* pristine tungsten (110) surface, one impact of a neutral 50 eV Ar atom, incidence angle 30° to the normal, impact parameters 0.55 Å (W, at the top) and 0.63 Å (W, 2.1 Å below the top), 0 K, depth zero at the highest host atom, positive inward, negative outward: r²SCAN molecular dynamics (remark: one trajectory, not a mean) kinetic energy of the slab (at 0.8 fs) 0.00 eV, kinetic energy of the slab (at 5 fs) 0.00 eV, kinetic energy of the slab (at 9.2 fs) 0.00 eV, kinetic energy of the slab (at 13.4 fs) 0.00 eV, kinetic energy of the slab (at 17.6 fs) 0.01 eV, kinetic energy of the slab (at 22.2 fs) 0.75 eV